Calculated properties

Formula; Space group; Case; Theory; Result; lab value
ordered MgS0.8Te0.2; I-4m2; -2% equibiaxial strain in (001); DFT (r2SCAN); "lattice constant a 4.058 Å; lattice constant c 29.55 Å; density 2.576 g/cm³; mean distance to the nearest neighbour 2.487 Å; shortest distance from S to its first shell of neighbours 2.458 Å; longest distance from S to its first shell of neighbours 2.468 Å"; -
MgTaRu2; Fm-3m; -; DFT (r2SCAN); "lattice constant a 6.225 Å; density 11.22 g/cm³; mean distance to the nearest neighbour 2.695 Å"; -
two-layer pseudowollastonite (CaSiO3); C2/c; +1.2% uniaxial strain along [001]; DFT (r2SCAN); "lattice constant a 11.78 Å; lattice constant b 6.810 Å; lattice constant c 10.64 Å; density 2.914 g/cm³; mean distance to the nearest neighbour 1.744 Å; shortest distance from Ca to its first shell of neighbours 2.271 Å"; unstrained CaSiO3 (pseudowollastonite, C2/c): density 2.9 g/cm³
Si4GeSn3; P2; +2.4% uniaxial strain along [001]; DFT (r2SCAN); "lattice constant a 5.827 Å; lattice constant b 5.885 Å; lattice constant c 6.020 Å; density 4.353 g/cm³; mean distance to the nearest neighbour 2.498 Å; shortest distance from Sn to its first shell of neighbours 2.590 Å"; -
MgAg2SnS4; P-42m; -; DFT (r2SCAN); "lattice constant a 5.646 Å; lattice constant c 5.971 Å; density 4.248 g/cm³; mean distance to the nearest neighbour 2.458 Å"; -
Zr3Ir6Fe2Co; C2/m; -; DFT (PBEsol); "lattice constant a 9.416 Å; lattice constant b 5.529 Å; lattice constant c 6.716 Å; density 15.18 g/cm³; mean distance to the nearest neighbour 2.705 Å; β of the conventional cell 91.57 °"; -
Co2B (dicobalt boride); I4/mcm; +0.8% equibiaxial strain in (001); DFT (r2SCAN); "lattice constant a 4.960 Å; lattice constant c 4.226 Å; density 8.223 g/cm³; mean distance to the nearest neighbour 2.122 Å; shortest distance from Co to its first shell of neighbours 2.126 Å; longest distance from Co to its first shell of neighbours 2.692 Å"; "unstrained Co2B (C16 (CuAl2 type), I4/mcm): a = 5.012, c = 4.22 Å; unstrained Co2B (I4/mcm): density 8100 kg/m³"
MgZnPbSnS4; P2/m; -; DFT (r2SCAN); "lattice constant a 6.724 Å; lattice constant b 3.870 Å; lattice constant c 6.888 Å; density 5.331 g/cm³; mean distance to the nearest neighbour 2.688 Å; β of the conventional cell 109.1 °"; -